PBE gives a neutral Se vacancy (site 2 of 3) in rhombohedral ordered MgTe0.25Se0.75 (R3m) (32-atom supercell, -3% in-plane biaxial strain, (0001)-oriented in the ordered crystal's frame) a mean outward shift of the defect site's first shell of neighbours of -0.229 Å and a largest shift of a host atom of 0.331 Å.
LDA gives W4Re (R-3m) (remark: doubtful: it includes the strain energy of another functional's geometry) an energy of formation of 0.04 eV/atom.
MACE-MPA-0 (machine-learned potential) predicts that tetragonal VCoCu (I4mm) has an elastic constant C44 of 95.60 GPa and a Poisson's ratio (Hill average) of 0.398.
PBEsol gives F substituting for O (site 1 of 2) in HfZrGe2O8 (I-4) (1 in 16) (remark: doubtful) a substitution energy of 1.25 eV.